Calculated properties

Calculations on the O-site N dopant in a-InGaZnO4 (on O site, pre-defect bond distances to Zn/In/In = 1.96/2.03/2.08 Å) with HISS (remark: a learned potential made the glass; not checked against measurements, and a related check on crystals missed; a single hole may be bound too weakly; one site in one model) yield an effective correlation energy U of 1.66 eV.
Calculations on an In atom (neighbours O at 2.11, 2.12, 2.24, 2.25, 2.25, 2.41 and 2.52 Å; nearest metal Ga at 3.01 Å; 4.79 Å from the defect) at an O vacancy (charge +1; the missing O was bonded to 3 In and 1 Ga; nearest metals In at 2.1 Å, In at 2.2 Å, In at 2.5 Å, Ga at 3.2 Å and Ga at 3.2 Å) in amorphous In-Ga oxide (In:Ga = 1:1) with DFT (r2SCAN) (remark: a learned potential made the glass; this form is never the stable one in HSE06) yield a net s spin on the atom (in its PAW sphere) of 0.005 electrons, a net p spin on the atom (in its PAW sphere) of 0.002 electrons and a net d spin on the atom (in its PAW sphere) of 0.000 electrons.
Calculations on TiO2 anatase (C2/m phase under -1% (101) epitaxial strain, crystallographic axes of ideal anatase) with DFT (LDA) (remark: the same calculation in r2SCAN+rVV10 missed its lab check; r2SCAN+rVV10 missed a lab check of how strain shifts anatase's soft mode) yield a soft-mode frequency along a of 225 cm-1, a soft-mode frequency along b of 258 cm-1, a soft-mode frequency along c of 354 cm-1, a soft-mode share of the ionic permittivity along a of 0.79, a soft-mode share of the ionic permittivity along b of 0.68 and a soft-mode share of the ionic permittivity along c of 0.99.
Calculations on gas-phase negative ion formation via e⁻ + NbI2 → NbI + I⁻ with B2GP-PLYP-D3(BJ)//ωB97X-D3(BJ) (remark: not checked against measurements) yield a thermochemical threshold energy at 0 K of 0.74 eV.